Calculated properties

| crystal | system | functional | remark | energy with respect to 0.75 SrTiO3 + 0.25 BiScO3 in their perovskite phases [meV per formula unit] |
|---|---|---|---|---|
| SrTiO3 (perovskite, 8 f.u. cell, 2 Bi in place of Sr, 2 Sc in place of Ti) | quasi-random site occupation (one cell), zero-stress geometry | LDA | not checked against measurements | 85.7 |